{"compound": "tetragonal ScZrAl", "space_group": "P4/nmm", "method": "DFT (r2SCAN)", "magnetic moment at the Sc site [μB]": 0.09}
{"compound": "monoclinic Sc3RuGe3", "space_group": "C2/m", "method": "DFT (r2SCAN)", "density of states at the Fermi level [per eV per atom]": 0.41}
{"compound": "tetragonal FrIF4", "space_group": "I4/mcm", "method": "hybrid DFT (HSE06)", "calculated minimum direct band gap [eV]": 4.67, "calculated band-gap energy (incl. SOC) [eV]": 4.54, "calculated direct band gap with SOC [eV]": 4.64}
{"compound": "PtIn6Bi2", "space_group": "P-62m", "method": "r²SCAN+rVV10", "occupied Bi 6s band center relative to the Fermi level [eV]": -10.79, "number of electrons in occupied 6p states per Bi atom": 3.1, "occupied Bi 6p band center relative to the Fermi level [eV]": -3.03}
{"compound": "Ba2IrO5", "space_group": "Pnma", "method": "DFT (r2SCAN)", "elastic constant C11 [GPa]": 135, "elastic constant C12 [GPa]": 52.3, "elastic constant C13 [GPa]": 53.1, "elastic constant C22 [GPa]": 187, "elastic constant C23 [GPa]": 64.6, "elastic constant C33 [GPa]": 156}
{"compound": "orthorhombic LaCu6Al5", "space_group": "Fddd", "method": "DFT (r2SCAN)", "density of states at the Fermi level [per eV per atom]": 0.20}
{"compound": "orthorhombic NiGaAl", "space_group": "Pnma", "method": "DFT (r2SCAN)", "⟨V_Bader⟩(Ni) [Å³]": 17.9, "⟨V_Bader⟩(Ga) [Å³]": 17.6, "⟨V_Bader⟩(Al) [Å³]": 8.4}
{"compound": "Cu2InGaSe4", "space_group": "I-42m", "method": "DFT (r2SCAN)", "splitting of the top two valence bands [eV]": 0.00}
{"compound": "trigonal RhPtCu", "space_group": "P3m1", "method": "hybrid DFT (HSE06)", "calculated VBM–CBM gap [eV]": 0.0}
{"compound": "Rb2PuBr4", "space_group": "C2/m", "method": "r²SCAN+rVV10", "density of states at the Fermi energy including spin-orbit interaction [per eV per atom]": 0.11}
{"compound": "RuZn2Ga", "space_group": "P21/m", "method": "DFT (r2SCAN)", "principal EFG component V_zz at the Ru site [×10²¹ V/m²]": 1.04, "(V_xx − V_yy)/V_zz at the Ru site": 0.28, "abs(C_Q) for Ru [MHz]": 11.6, "highest NQR transition frequency for Ru [MHz]": 3.41, "principal EFG component V_zz at the Ga site [×10²¹ V/m²]": 6.04, "(V_xx − V_yy)/V_zz at the Ga site": 0.52}
{"compound": "triclinic C8H5CuN7O2", "space_group": "P-1", "method": "r²SCAN+rVV10", "opposite-spin valence band edge below the VBM [eV]": 0.00, "energy separation between the spin-up and spin-down conduction band minima [eV]": 0.94}